crystal	space group	method	Drude plasma frequency [eV]	rms Fermi velocity ⟨v_F²⟩^(1/2) [×10⁵ m/s]	bulk resistivity × electron mean free path [×10⁻¹⁶ Ω m²]	ħω_p,min [eV]	Drude plasma energy (maximum over directions) [eV]	resistivity–mean free path product along the best axis [×10⁻¹⁶ Ω m²]
MgHf4InN2	P-6m2	r²SCAN	3.09	3.76	21.3	2.81	3.22	20.3